B2GP-PLYP-D3(BJ)//ωB97X-D3(BJ) predicts that the gas-phase dissociative electron attachment e⁻ + ZrEtCl → ZrEt⁻ + Cl (remark: not checked against measurements; a ground state's spin is unsure; spin-contaminated) has a thermochemical onset at 0 K of 4.77 eV.
transition-state theory on PBEsol gives a lone Co adatom on stepped Pt(111) at the B step (triangular microfacet) (remark: the same calculation in r2SCAN+rVV10 missed its lab check on barriers) a k_hop,down per path (T = 25 °C) of 5500 s⁻¹, a k_hop,down per path (T = 100 °C) of 310000 s⁻¹, a k_hop,down per path (T = 250 °C) of 3.1e+07 s⁻¹ and a k_hop,down per path (T = 400 °C) of 4e+08 s⁻¹.
r²SCAN+rVV10 gives the etch step (*O)SiF3 + HF(g) + HF(g) → *OH + HF(g) + SiF4(g) (HF breaking the last Si-O back bond, with a second HF as the proton's relay; once the site has reacted with 2 HF) on amorphous SiO2 with 4.1 OH per nm² (at a site where one Si atom starts bonded to F at 1.56, F at 1.57, F at 1.57, O at 1.60 Å, 1.45 nm² cell) (remark: this method missed its lab check on barriers; a higher saddle may lie on the way; one patch of a glass that a learned potential made; one site of one small amorphous model; the surface is metastable, as it has a lower form) an intrinsic barrier from the adsorbed state of 0.89 eV, an apparent activation barrier relative to the separated reactants of -0.19 eV and an energy barrier of the back reaction from the adsorbed products of 0.71 eV.
PBEsol ΔSCF on r²SCAN geometries predicts that the (Ga_Al–O_i) defect complex in sapphire (Al2O3) (charge -2, atom: Ga with 7 O at 1.89 to 2.33 Å, part of the defect) (remark: such values missed their lab check, which had only other elements) has a Ga 2p XPS chemical shift vs. Ga on the Al site (q = 0) of -0.76 eV.
transition-state theory on PBE0-D3(BJ) predicts that the gas-phase reaction ZnCl(OEt) → ZnCl(OH) + C2H4 (remark: not checked against measurements) has a log10(k∞/s⁻¹) at 200 °C of -14.0, a log10(k∞/s⁻¹) at 300 °C of -9.2 and a log10(k∞/s⁻¹) at 400 °C of -5.8.
r²SCAN+rVV10 predicts that RuO4 adsorbed on a full inhibitor layer of methanethiol (bound by MeSH → CH3S* + ½ H2; 6.3 per nm²), less one molecule per cell, on bare (0001) face of ruthenium (1.57 nm² cell) (remark: the inhibitors move aside, over an unknown barrier) has a closest O···Ru contact, O of the molecule to Ru of the surface of 1.98 Å, a z(Ru, precursor) − z(top heavy atom, undisturbed layer) of -0.2 Å and a net Bader charge on the adsorbed molecule of -1.38 e.
B3LYP-D4/C-PCM gives the first intermediate on the Si–N cleavage pathway for OH⁻ attack on the SiN_x model cluster SiF3-NHSi(OH)3 in water (3 further explicit waters, etchant at 1 mol/L, associative path; at this point: adduct) a Si(central)–N(leaving) bond length of 1.743 Å, a Si–O distance to the incoming group of 1.683 Å and an entering group–reaction centre–leaving group bond angle of 124 °.
r²SCAN+rVV10 gives the reaction Si-O + HCl → Si-Cl + H-O of one molecule with one Si-O bond in OSG network (SiCOH) of composition Si30C10O55H30 with a third as many CH3 groups as silicon atoms (at one 1.62 Å bond picked for a low transition state, with the attacked Si bonded to 4 O, and the leaving O to 2 Si at an angle of 122° to the bond) (remark: this method missed its lab check on reaction energies; the glass is a bond-switching model) a reaction free energy ΔG (T = 25 °C, p = 1 bar for each gas) of 0.76 eV, a reaction free energy ΔG (T = 400 °C, p = 1 bar for each gas) of 1.30 eV and a reaction free energy ΔG (T = 900 °C, p = 1 bar for each gas) of 1.98 eV.
rev-vdW-DF2 gives the surface-bound O atom on a slab of Al3Sc(111) with Al and Sc in the top layer (the most weakly bound atom of an adsorbed layer of 4.6 O atoms/nm² (4 per cell), with the others left on the surface, most stable site) a height of O relative to the top atomic plane of the clean surface of 0.84 Å, a nearest-neighbor O–Al distance of 1.84 Å, a nearest-neighbor O–Sc distance of 2.03 Å, a nearest-neighbor O–O distance between this atom and the rest of the layer of 3.68 Å and a Bader effective charge of O of -1.61 e.
RPBE//r²SCAN+rVV10 predicts that the reaction OH(surface) + 1/2 Cl2(g) → Cl(surface) + 1/2 O2(g) + 1/2 H2(g) on hydroxylated monoclinic HfO2(-111), with 2.3 terminal OH and 2.3 bridging OH per nm², after replacing 4.6 OH per nm² by Cl (1.31 nm² cell) (remark: not checked against measurements) has a cumulative average reaction energy up to this coverage, starting from zero of 1.30 eV.
RPBE ΔSCF on r²SCAN+rVV10 geometries gives a C atom (bonded to 3 H and C; one of 3 alike) of gaseous tert-butylamine (tBuNH2) (isolated molecule) a C 1s binding energy (referenced to the vacuum level, calibrated to one measured line) of 290.31 eV and a C 1s binding energy shift relative to C bonded to 4 H in gas-phase CH4 of -0.54 eV.
PBEsol at r²SCAN's lattice predicts that interstitial C next to interstitial O in 4H-SiC (space group P63mc) (4H polytype, charge 0, C1 symmetry) has a ⟨d(C–C)⟩ over 2 C neighbors of the defect C of 1.516 Å and a length of the defect's O-C bond of 1.464 Å.
LC-ωPBE-D3(BJ)/SMD//B3LYP-D4 predicts that the aqueous oxidation of the Si-H bond of Si(SiH3)(CH3)(OH)-H (a cluster model of silicon with carbon) by H2O2 (3 further explicit waters, etchant at 1 mol/L, multistep oxidation) (remark: this method missed its lab check; the change with temperature is unreliable) has a log10 of the Eyring rate constant per bond (s⁻¹) at 80 °C and 1 M etchant of -8.2.
ωB97M-V/SMD//B3LYP-D4 predicts that the aqueous cleavage of the Si-Si bond of SiH(OH)-SiH2 in the ring SiH(OH)(SiH2)3 (a cluster model of amorphous silicon) by water (3 further explicit waters, in pure water, direct path with no adduct) (remark: this method missed its lab check; the change with temperature is unreliable) has an overall free-energy barrier ΔG‡ (80 °C, largest climb from the reactants or any earlier minimum) of 71.6 kJ/mol, a base-10 logarithm of the per-bond Eyring rate (s⁻¹) in neat water at 80 °C of 2.3, an overall free-energy barrier ΔG‡ (160 °C, largest climb from the reactants or any earlier minimum) of 84.5 kJ/mol and a base-10 logarithm of the per-bond Eyring rate (s⁻¹) in neat water at 160 °C of 2.8.
LAK on r²SCAN geometries gives an O atom (bonded to 2 Ga and 1 Zn; 3.48 Å from the defect) at interstitial H (charge -1; as a hydroxyl; nearest metals Ga at 2.4 Å, Zn at 2.5 Å, Zn at 2.5 Å, Ga at 2.8 Å and In at 3.0 Å) in a-InGaZnO (In:Ga:Zn = 1:4:1) (remark: such values missed their lab check; a learned potential made the glass; it may ionize in a larger cell; metals trap two of the electrons, and in HSE06 such forms are almost never as stable as charge +1) an electric quadrupole coupling constant C_Q of the O-17 nucleus of 4.68 MHz.
rev-vdW-DF2 predicts that AlFI3 adsorbed on IrAl(110) exposing both Al and Ir atoms (remark: a bond is so stretched that an adsorbate may be little more than its pieces; some starts fell apart, so it may be short-lived) has a total net Bader charge summed over the adsorbate atoms of 0.03 e, a work-function difference between the surface with and without the adsorbate, one adsorbate per 1.02 nm² of -0.22 eV and a highest harmonic vibrational frequency of the adsorbate of 548 cm-1.
rev-vdW-DF2 predicts that the sublimation 1/3 Al3(OMe)3Cl6(s) → AlCCl2H3O(g) (molecular crystal, space group P21/c, 4 formula units per primitive cell) (remark: this method missed its lab check on differences between like compounds) has a zero-point contribution to ΔH_sub of -6.2 kJ/mol.
DFT-r2SCAN gives an N dangling bond (backed by three Ga) with added F near the interface of Al2O3 on GaN(0001) (1.3 Å into the GaN from interface 2, the N face, (000-1), of GaN against Al2O3) (remark: one site in one model; the site was built around H, so may be tight; a lower structure may be missing; the passivant doesn't stay bonded at the defect; the defect moves or rebonds away from this site; not checked against measurements) an energy released on binding a free F atom, with the defect in charge state -1 both before and after of 2.66 eV, a F binding energy relative to the gas-phase atom (positive when bound, E_F midway between the VBM and CBM of GaN) of 2.66 eV and an E_b vs. free F atom (E_F = E_c of GaN, > 0 if bound) of 3.59 eV.
RPBE//rev-vdW-DF2 gives the elementary step *CuI → *Cu + *I on the Al-terminated (001) surface of θ-phase CuAl2 (remark: this method puts whole depositions too far uphill; the surface itself rearranges) a reaction energy for separately adsorbed reactants and products of 0.34 eV.
B3LYP-D4/C-PCM with no outer waters gives aqueous [SiO(C2H5O2)(OH)2]⁻ (tetrahedral, singlet, ligand bound by 1 alcohol O, protonated at alcohol O; ligand, in any protonation state: ethylene glycol) a bond length from Si to the ligand's alcohol O of 1.666 Å, a Si–O_oxo distance of 1.576 Å and a bond length R(Si–OH) of 1.664 Å.
optB88-vdW//rev-vdW-DF2 gives the reaction CH3NC(CH3)(O)NCH3* → CH3NC(CH3)O* + CH3N* on Ir(111) (remark: the same calculation in rev-vdW-DF2 missed its lab check) a forward barrier E_a,fwd, referenced to the adsorbed reactant of 0.31 eV.
DFT-r2SCAN predicts that a stack of orthorhombic Hf0.5Zr0.5O2 between W(001) electrodes (interface 2) (remark: one small model of the interface; the same calculation in HSE06 failed its lab check on electron barriers) has a hole barrier height from the Fermi level to the oxide VBM of 3.21 eV.
DFT-r2SCAN predicts that a Ga atom (bonded to 4 O; 2.90 Å from the defect) at an O vacancy holding two H (charge +2; as one H on metal and a hydroxyl; the missing O was bonded to 3 Ga; nearest metals Ga at 1.8 Å, Ga at 1.9 Å, Ga at 2.2 Å, Ga at 2.8 Å and Ga at 2.9 Å) in amorphous Ga2O3 (remark: such values missed their lab check; a learned potential made the glass) has a ⁷¹Ga quadrupolar coupling constant C_Q of 26.6 MHz and an electric field gradient asymmetry parameter of 0.48.
collision theory for hard spheres 5 Å across predicts that gas-phase ligand exchange between Ga(C2H5)3 and AlCl3 to form Ga(C2H5)2Cl and Al(C2H5)Cl2 (remark: not checked against measurements; no saddle was found, and the real rate may be far lower; the pair may be trapped as a complex) has a log10 of an upper limit on the rate constant (cm³ molecule⁻¹ s⁻¹) at 100 °C in the high-pressure limit of -9.6, a log10 of an upper limit on the rate constant (cm³ molecule⁻¹ s⁻¹) at 200 °C in the high-pressure limit of -9.5, a log10 of an upper limit on the rate constant (cm³ molecule⁻¹ s⁻¹) at 300 °C in the high-pressure limit of -9.5 and a log10 of an upper limit on the rate constant (cm³ molecule⁻¹ s⁻¹) at 400 °C in the high-pressure limit of -9.5.